r2SCAN+rVV10 run on Cl6Hg2Sn in P1 finished: magnetization M = 0.00 μB/atom